* ScW<sub>2</sub>CoB<sub>3</sub> (010) [Cmcm]: r2SCAN electron work function 3.6 eV
* RbRu<sub>2</sub>F<sub>6</sub> [R-3m]: r2SCAN ΔH<sub>f</sub> -2.0 eV per atom
* K3As [P63/mmc]: r2SCAN+rVV10 magnetic moment 0.0 μ_B/atom
* C<sub>3</sub>H [R-3m]: r2SCAN+rVV10 B<sub>0</sub> 131 GPa